Computed values

Ni$_2$ZrGe$_2$ in P4/nmm, No. 129
functional: PET-OMat-S (machine-learned potential)
shear modulus (VRH average): 38.90 GPa
Hill-averaged Young's modulus: 107.1 GPa
C$_{11}$: 174.8 GPa
C$_{12}$: 123.2 GPa
C$_{13}$: 131.3 GPa
C$_{33}$: 177.9 GPa

MgCdZn$_4$S$_6$ in Cm, No. 8
functional: MACE-MPA-0 (machine-learned potential)
shear modulus (VRH average): 26.49 GPa
Hill-averaged Young's modulus: 69.92 GPa
highest phonon frequency at q = 0 for the cell used in the calculation: 313.6 cm^-1
ΔH$_{mix}$ relative to MgZn$_2$S$_3$ (Cmc21) and CdZn$_2$S$_3$ (Cmc21): 0.467 meV/atom
ν$_H$: 0.320
longitudinal acoustic velocity (polycrystalline average): 5.140 km/s